When Si on P's site in Ga2Al8As5P5 [P1] is calculated with the study of a defect (r2SCAN, along one configuration coordinate), the width of the acceptor-related luminescence band at room temperature is 0.18 eV.
When a substitutional P impurity at the S site in trigonal GaMgCuSrS4 [P3_1, #144] is calculated with the study of a defect (r2SCAN, along one configuration coordinate), the width of the acceptor-related luminescence band at room temperature is 0.34 eV and the Huang-Rhys factor of the defect is 11.5.